Calculated properties

N_O in amorphous In-Ga-Zn-O (In:Ga:Zn = 3:1:2), at an O site originally bonded to Zn at 1.94 Å, Ga at 1.95 Å, Zn at 2.06 Å, In at 2.24 Å, Fermi level at the conduction band minimum, against ½N2 and ½O2
functional: HSE06
remark: a learned potential made the glass; not checked against measurements, and a related check on crystals missed; one site in one model; may include the glass's own relaxation
formation energy (charge +1): 4.91 eV
formation energy (charge -1): 3.44 eV